Te₂Zr(100) (Fd3̄m) by RPBE -> DFT (RPBE) adsorption energy for H* 0.22 eV
InS₃Sc(010) (Cmc2₁) by RPBE -> DFT (RPBE) adsorption energy for H* 1.32 eV
Pd₅Sn₂(112) (P4/mmm) by RPBE -> DFT (RPBE) adsorption energy for H* -0.44 eV, RPBE adsorption energy of OH 0.49 eV, energy of adsorption of H minus that of OH using the Hammer–Hansen–Nørskov revised PBE (RPBE) functional -0.92 eV
Ni₃Si₂Zn(001) (P1) by RPBE -> DFT (RPBE) adsorption energy for H* -0.14 eV, DFT (RPBE) adsorption energy for O* 0.08 eV, difference in energy of adsorption (H minus O) at the GGA-RPBE level -0.21 eV
KMo₃Te₃(101̄0) (P6₃/m) by RPBE (remark: relaxed again to a volume 10% larger than its try's) -> DFT (RPBE) adsorption energy for H* 0.89 eV, RPBE adsorption energy of OH 0.07 eV, energy of adsorption of H minus that of OH using the Hammer–Hansen–Nørskov revised PBE (RPBE) functional 0.82 eV
Lu₂MoTc₃ (P6₃/mmc) by RPBE -> DFT (RPBE) adsorption energy for H* -0.68 eV
NbTa₇W₄ (Immm), slab: large by RPBE -> DFT (RPBE) adsorption energy for H* -0.92 eV
GeNi₅Si(0001) (P6₃cm), slab: large by RPBE -> DFT (RPBE) adsorption energy for H* -0.51 eV, DFT (RPBE) adsorption energy for S* -2.069 eV, difference in energy of adsorption (H minus S) at the GGA-RPBE level 1.56 eV
Mn₁₁Sn₈(100) (Pnma) by RPBE -> DFT (RPBE) adsorption energy for H* -0.72 eV, DFT (RPBE) adsorption energy for S* -2.42 eV, difference in energy of adsorption (H minus S) at the GGA-RPBE level 1.71 eV
GdRu₂Ta(001) (P4/mmm) by RPBE -> DFT (RPBE) adsorption energy for H* -0.68 eV, RPBE adsorption energy of CO -1.453 eV, energy of adsorption of H minus that of CO using the Hammer–Hansen–Nørskov revised PBE (RPBE) functional 0.77 eV
TmZr5 (P-62m), (10-10) surface by RPBE -> DFT (RPBE) adsorption energy for H* -0.75 eV, RPBE adsorption energy of OH -1.742 eV, energy of adsorption of H minus that of OH using the Hammer–Hansen–Nørskov revised PBE (RPBE) functional 0.99 eV
Nb₅S₄(110) (I4/m) by RPBE -> DFT (RPBE) adsorption energy for H* 0.01 eV
Ge₆Pu₄Ru₇(211) (Im3̄m) by RPBE -> DFT (RPBE) adsorption energy for H* -0.46 eV
Cu₄Ge₄Tb₃(121) (Immm) by RPBE -> DFT (RPBE) adsorption energy for H* -0.323 eV
L21 AlCo₂Fe(110) by RPBE -> DFT (RPBE) adsorption energy for H* -0.66 eV, DFT (RPBE) adsorption energy for S* -2.21 eV, difference in energy of adsorption (H minus S) at the GGA-RPBE level 1.55 eV
ZrZn2Ge2 (Cmcm), (151) surface by RPBE -> DFT (RPBE) adsorption energy for H* 0.04 eV
GdGe₂Mn₂(103) (I4/mmm), slab: large by RPBE -> DFT (RPBE) adsorption energy for H* 0.07 eV, DFT (RPBE) adsorption energy for N* 0.07 eV, difference in energy of adsorption (H minus N) at the GGA-RPBE level 0.01 eV
FeZn₃Zr₄(104) (P4/mmm), slab: large by RPBE -> DFT (RPBE) adsorption energy for H* -0.79 eV
Mn6Ga29 (P-1), (01-1) surface by RPBE -> DFT (RPBE) adsorption energy for H* -0.59 eV, RPBE adsorption energy of OH -0.46 eV, energy of adsorption of H minus that of OH using the Hammer–Hansen–Nørskov revised PBE (RPBE) functional -0.13 eV
Ag₁₃Ga₅ (Pm) by RPBE (remark: relaxed again to a volume 10% larger than its try's) -> DFT (RPBE) adsorption energy for H* 0.23 eV, RPBE adsorption energy of OH 0.13 eV, energy of adsorption of H minus that of OH using the Hammer–Hansen–Nørskov revised PBE (RPBE) functional 0.10 eV
AuRh₃Zn₄ (Pmmm) by RPBE -> DFT (RPBE) adsorption energy for H* -0.49 eV, RPBE adsorption energy of OH 0.38 eV
DyGe₆Mn₆(0001) (P6/mmm), slab: large by RPBE -> DFT (RPBE) adsorption energy for H* -0.70 eV
MgHg3Te4 (P-43m), (100) surface by RPBE (remark: relaxed again to a volume 10% larger than its try's) -> DFT (RPBE) adsorption energy for H* 1.15 eV
ReRh₂Ti₃(101̄2) (P3̄m1), slab: large by RPBE -> DFT (RPBE) adsorption energy for H* -0.949 eV